| Formula | Space group | Method | Remark | Result |
|---|---|---|---|---|
| ZnPdZrMg | F-43m | PET-OMat-S (machine-learned potential) | without LO-TO splitting | highest-frequency Γ mode without LO–TO splitting 250 cm-1 |
| La3NbSb5 | P63/mcm | DFT (r2SCAN) | doubtful | electronic DOS in a window of about ±0.4 eV centered on the Fermi energy 0.553 states/eV per atom |